First-principles data

Ni₄Ga₃Si (#146)
functional: DFT (r2SCAN)
volume: 11.9 Å³ per atom

Ag₂Cu₂O₃ (#141)
functional: r²SCAN+U
remark: without scattering by spins
lattice thermal conductivity along a at 300 K by the Boltzmann equation in r2SCAN+U: 6.44 W/(m K)
lattice thermal conductivity along b at 300 K by the Boltzmann equation in r2SCAN+U: 6.44 W/(m K)
lattice thermal conductivity along c at 300 K by the Boltzmann equation in r2SCAN+U: 4.92 W/(m K)
lattice thermal conductivity in its best direction at 300 K by the Boltzmann equation in r2SCAN+U: 6.44 W/(m K)
mean lattice thermal conductivity with one isotope of each element at 300 K by the Boltzmann equation in r2SCAN+U: 6.00 W/(m K)

KScW₂O₈ (#164)
functional: AMSET (on r²SCAN's bands)
mobility of electrons in the photodiode: 10.5 cm²/(V s)
mobility of holes in the photodiode: 1.8 cm²/(V s)

C16 Zr2Ni (I4/mcm)
functional: phonons alone in r²SCAN, at 300 K
mean free path of electrons at 300 K in r2SCAN, with any correction for spin-orbit coupling: 2.1 nm
phonon-limited resistivity at 300 K: 86.18 μΩ cm